compound	case	functional	remark	O 1s XPS binding energy shift (initial-state approximation) referenced to the mean of all O sites in the defect-free film [eV]	initial-state O 1s core-level shift (CLS) from the same atom's binding energy in the pristine structure [eV]
a-InGaZnO4 cooled at a rate of 270 × 10¹² K/s	O atom (of a hydroxyl; neighbours Ga at 1.87 Å (which has 4 O), Zn at 2.09 Å (5 O), Ga at 2.29 Å (5 O); H at 0.980 Å; 0.98 Å from the defect) at interstitial H (charge -1; as a hydroxyl; nearest metals Ga at 2.3 Å, Ga at 2.3 Å, Zn at 2.4 Å, Zn at 2.5 Å and In at 3.2 Å)	DFT-r2SCAN	not checked against measurements; a learned potential made the glass; metals trap two of the electrons, and in HSE06 such forms are almost never as stable as charge +1; includes a lasting rearrangement of the glass; without the cell's charged background, about 0.2 eV higher per unit of positive charge; with the core hole its sign may differ	0.81	1.18